Calculated properties

Within r2SCAN+rVV10, HBr on clean TiC(100) (associative (non-dissociative) adsorption at 0.82 nm⁻²) (remark: at best metastable, as a reacted form is lower in r2SCAN+rVV10) is found to have a length of the shortest adsorbate-to-surface Br-Ti bond of 3.01 angstrom and a largest adsorption-induced change in Br-H bond length of 0.006 angstrom.